First-principles data

[PBEsol] CaAg2In2 in No. 69: electronic DOS in a window of about ±0.4 eV centered on the Fermi energy = 0.445 states/eV per atom
[MS1] BaAu3Si in No. 107: electronic DOS in a window of about ±0.4 eV centered on the Fermi energy = 0.405 states/eV per atom
[r2SCAN] Cs2NbBr2I4 in I4/mmm, Bi substituting for Nb, 1 in 4: electronic DOS in a window of about ±0.4 eV centered on the Fermi energy = 0.594 states/eV per atom
[r2SCAN] LaRuIn5 in No. 123: electronic DOS in a window of about ±0.4 eV centered on the Fermi energy = 0.411 states/eV per atom
[HSE06] Ca5InSi2 in Fmmm, neutral Ca vacancy (14-fold site), 32-atom cell: electronic DOS in a window of about ±0.4 eV centered on the Fermi energy = 0.559 states/eV per atom
[HSE06] Nb9Te16Se2 in No. 8, middle pair: electronic DOS in a window of about ±0.4 eV centered on the Fermi energy = 0.345 states/eV per atom
[PBEsol] Ti2V2AlN3 in No. 194, oxygen substituting for nitrogen (O_{N}) (next to 6 Ti), 16.7% O: electronic DOS in a window of about ±0.4 eV centered on the Fermi energy = 0.522 states/eV per atom
[OFR2] CuInSn in P4/nmm, neutral Cu-on-Sn antisite, 24-atom cell: electronic DOS in a window of about ±0.4 eV centered on the Fermi energy = 0.384 states/eV per atom
[PBEsol] Y6Sb2AsTe3 in No. 2, neutral tellurium monovacancy (VTe) (site 2 of 2), 36-atom cell: electronic DOS in a window of about ±0.4 eV centered on the Fermi energy = 0.391 states/eV per atom
[HSE06] CoNiCu2 in No. 187, zinc substituting for cobalt (ZnCo), 25% Zn: electronic DOS in a window of about ±0.4 eV centered on the Fermi energy = 0.253 states/eV per atom, spin polarization near EF = -9.23 %, net magnetic moment of the simulation cell (spin only) = 9.532 μB, largest local spin magnetic moment μ_spin = 2.132 μB
[HSE06] ordered Ta0.75Nb1.25CN in No. 8, phosphorus substituting for nitrogen (PN) (site 4 of 4), 1 in 12: electronic DOS in a window of about ±0.4 eV centered on the Fermi energy = 0.306 states/eV per atom
[rev-vdW-DF2] (010) RuSb surface in No. 62, 9.5 Å film: electronic DOS in a window of about ±0.4 eV centered on the Fermi energy = 1.016 states/eV per atom
[r2SCAN] Ca2RuNiGe2 in No. 115: electronic DOS in a window of about ±0.4 eV centered on the Fermi energy = 0.587 states/eV per atom
[PBEsol] CaIrO3 in Pnma: electronic DOS in a window of about ±0.4 eV centered on the Fermi energy = 0.580 states/eV per atom
[OFR2] Sc2Cu6Ge in No. 12: electronic DOS in a window of about ±0.4 eV centered on the Fermi energy = 0.524 states/eV per atom
[r2SCAN] BaCa2Au2 in No. 36, neutral gold monovacancy (VAu) (7-fold site), 30-atom cell: electronic DOS in a window of about ±0.4 eV centered on the Fermi energy = 0.701 states/eV per atom
[HSE06] Sr2Ni4AlGe3 in P-4m2, neutral Ge vacancy (4-fold site), 30-atom cell: electronic DOS in a window of about ±0.4 eV centered on the Fermi energy = 0.491 states/eV per atom
[r2SCAN] aluminum (Al) in No. 139: electronic DOS in a window of about ±0.4 eV centered on the Fermi energy = 0.353 states/eV per atom
[r2SCAN] Au8CuSn2 in No. 71: electronic DOS in a window of about ±0.4 eV centered on the Fermi energy = 0.296 states/eV per atom
[PBEsol] A15 niobium-germanium, lithium substituting for germanium (LiGe), 25% Li (remark: doubtful: the average over energy may be far from the value at the Fermi level itself, and can even change the other way): electronic DOS in a window of about ±0.4 eV centered on the Fermi energy = 1.157 states/eV per atom
[HSE06] V15SiAl8C8 in No. 156: electronic DOS in a window of about ±0.4 eV centered on the Fermi energy = 0.400 states/eV per atom
[TASK] Ti5Te8 in C2/m, neutral C interstitial, 26-atom cell: electronic DOS in a window of about ±0.4 eV centered on the Fermi energy = 0.602 states/eV per atom
[HISS] HfTi3N in No. 31, neutral titanium monovacancy (VTi) (13-fold site), 30-atom cell: electronic DOS in a window of about ±0.4 eV centered on the Fermi energy = 0.469 states/eV per atom
[PBEsol] CaNi5Al7 in No. 44, neutral antisite calcium on the aluminum sublattice (CaAl) (next to 5 Al, 2 Ca and 5 Ni), 26-atom cell: electronic DOS in a window of about ±0.4 eV centered on the Fermi energy = 0.486 states/eV per atom
[r2SCAN] MnCr2GeS6 in No. 146, phosphorus substituting for sulfur (PS) (site 2 of 2), 1 in 18: electronic DOS in a window of about ±0.4 eV centered on the Fermi energy = 0.233 states/eV per atom, spin polarization near EF = 48.19 %, net magnetic moment of the simulation cell (spin only) = 31.84 μB, largest local spin magnetic moment μ_spin = 4.323 μB
[HSE06] Zr3IrNi2Zn3 in No. 189: electronic DOS in a window of about ±0.4 eV centered on the Fermi energy = 0.542 states/eV per atom
[HSEsol] ordered SrGa1.5Al2.5 in No. 21, nickel substituting for aluminum (NiAl) (site 2 of 4), 1 in 15: electronic DOS in a window of about ±0.4 eV centered on the Fermi energy = 0.196 states/eV per atom
[LDA] TaNbFe2B2 in Amm2, Ga substituting for B (site 1 of 2), 1 in 10: electronic DOS in a window of about ±0.4 eV centered on the Fermi energy = 0.466 states/eV per atom, spin polarization near EF = -15.29 %, net magnetic moment of the simulation cell (spin only) = 19.89 μB, largest local spin magnetic moment μ_spin = 2.258 μB
[PBEsol] Ti3InAl2 in No. 123, vanadium substituting for titanium (next to 8 Al and 4 Ti), 1 in 12: electronic DOS in a window of about ±0.4 eV centered on the Fermi energy = 0.835 states/eV per atom
[HSE03] A15 Nb3Pt in Pm-3n: electronic DOS in a window of about ±0.4 eV centered on the Fermi energy = 0.951 states/eV per atom
[N12] Mn2FeCo in I4/mmm (remark: doubtful: the cells may be in different spin or electronic states, so their differences needn't come from the stated change): electronic DOS in a window of about ±0.4 eV centered on the Fermi energy = 1.398 states/eV per atom, spin polarization near EF = 19.68 %, largest local spin magnetic moment μ_spin = 0.950 μB
[HSE06] CuAl7 in No. 1, neutral copper monovacancy (VCu), 32-atom cell: electronic DOS in a window of about ±0.4 eV centered on the Fermi energy = 0.307 states/eV per atom